Computed values

We ran r2SCAN on Al4As3Sb (#38) and found that its minimum optical phonon frequency ω_min at the Γ point (imaginary modes negative) is 61.98 cm^-1, its orientation-averaged phonon thermal conductivity at 300 K is 49.16 W/m-K and its lattice thermal conductivity (κ_xx + κ_yy + κ_zz)/3 at 300 K with one isotope per element is 49.97 W/m-K. When InTiAl2Sb4 (#82) is calculated with r2SCAN (remark: doubtful: the run may have ended in a false, metastable or unconverged electronic or spin state), the minimum optical phonon frequency ω_min at the Γ point (imaginary modes negative) is -131.5 cm^-1.